Computed values

| formula | system | method | remark | ¹⁷O quadrupolar coupling constant C_Q [MHz] |
|---|---|---|---|---|
| amorphous InGaZnO4 quenched at 270 K/ps | O atom (bonded to 1 In, 1 Ga and 1 Zn; 3.56 Å from the defect) at interstitial H (charge -1; as a hydroxyl; nearest metals Ga at 2.4 Å, In at 2.6 Å, In at 2.6 Å, Zn at 3.0 Å and Ga at 3.2 Å) | HSE06 on r²SCAN geometries | such values missed their lab check; a learned potential made the glass; it may ionize in a larger cell; metals trap two of the electrons, and in HSE06 such forms are almost never as stable as charge +1; includes a lasting rearrangement of the glass | 4.49 |